AlGaAu2Ba (1 0 0) surface (I-4m2), 6.7 Å slab; WC; density of electronic states g(E) within roughly 0.2 eV on either side of the Fermi level 0.499 states/eV per atom